First-principles data

[DFT-PBEsol] NbTaP₂ (Pc, monoclinic): ΔHf = -1.06 eV per atom
[SCAN+rVV10] Ag2HgBr4 (I-4): ΔHf = -0.55 eV per atom
[DFT-r2SCAN] Co₂NbTa (P2₁/m, monoclinic): ΔHf = -0.11 eV per atom
[optB88-vdW] Al₃MnY₃Ge₂ (P-62m, hexagonal) (remark: not the ground state; doubtful: it includes the strain energy of another functional's geometry): ΔHf = -0.69 eV per atom